Computed values

Crystal	Space group	Functional	Result
NbSnF6	C2/m	r2SCAN	effective density of valence states at 300 K 1.4e+20 per cm³; distance to the valence top of the other spin 2.82 eV
NpU2Tl3Se6	C2/m	r²SCAN+rVV10	effective density of valence states at 300 K 9.3e+19 per cm³; distance to the next valence band of its spin 0.00 eV; distance to the valence top of the other spin 1.38 eV
CrBiKCl6	C2/c	r²SCAN+U+rVV10	effective density of valence states at 300 K 6.4e+20 per cm³; distance to the next valence band of its spin 0.00 eV; distance to the valence top of the other spin 1.96 eV
V3O4F2	P21	r²SCAN+U	effective density of valence states at 300 K 5.2e+20 per cm³; distance to the next valence band of its spin 0.14 eV; distance to the valence top of the other spin 2.18 eV
Rb3Tl2PuO6	C2/m	r2SCAN	effective density of valence states at 300 K 1.9e+20 per cm³; distance to the next valence band of its spin 0.03 eV; distance to the valence top of the other spin 0.06 eV
V2OF5	C2	r²SCAN+U	effective density of valence states at 300 K 8.7e+20 per cm³; distance to the next valence band of its spin 0.00 eV; distance to the valence top of the other spin 2.79 eV
CuC32N8Cl16	C2/m	r²SCAN+rVV10	effective density of valence states at 300 K 1.7e+20 per cm³; distance to the next valence band of its spin 0.57 eV; distance to the valence top of the other spin 0.01 eV
IrAgRbF6	C2	r2SCAN	effective density of valence states at 300 K 2e+21 per cm³; distance to the next valence band of its spin 0.05 eV; distance to the valence top of the other spin 0.22 eV
MnZn2SrF8	I-4	r²SCAN+U	effective density of valence states at 300 K 1.2e+21 per cm³; distance to the next valence band of its spin 0.06 eV; distance to the valence top of the other spin 1.21 eV
Sn2UNaS6	R3	r²SCAN+rVV10	effective density of valence states at 300 K 1.6e+20 per cm³; distance to the next valence band of its spin 0.39 eV; distance to the valence top of the other spin 0.06 eV
SrIn2UCl8	Pmmm	r²SCAN+rVV10	effective density of valence states at 300 K 8.4e+19 per cm³; distance to the next valence band of its spin 0.21 eV; distance to the valence top of the other spin 0.03 eV
Fr2PuCl6	P-3m1	r²SCAN+rVV10	effective density of valence states at 300 K 9.3e+20 per cm³; distance to the next valence band of its spin 0.03 eV; distance to the valence top of the other spin 0.75 eV
IrCuF6	P-1	r2SCAN	effective density of valence states at 300 K 3.3e+20 per cm³; distance to the next valence band of its spin 0.08 eV; distance to the valence top of the other spin 0.32 eV
Cs4UBr7	C2/m	r²SCAN+U	effective density of valence states at 300 K 1.7e+21 per cm³; distance to the next valence band of its spin 0.00 eV; distance to the valence top of the other spin 1.71 eV
PuY3Rb4O8	R-3m	r2SCAN	effective density of valence states at 300 K 4.2e+20 per cm³; distance to the next valence band of its spin 0.09 eV
C12H8Br2N4Ni	Pnnm	r²SCAN+rVV10	effective density of valence states at 300 K 1.2e+20 per cm³; distance to the next valence band of its spin 0.00 eV; distance to the valence top of the other spin 0.46 eV